First-principles data

With r2SCAN, we obtain for Mn4NiAuN2 (space group P-6m2) a shear modulus of 73.6 GPa, a Young's modulus of 188 GPa, a Poisson ratio of 0.28, a density of 8.81 g/cm³, a hydrostatic bulk modulus of 143 GPa and a universal anisotropy index of 0.01.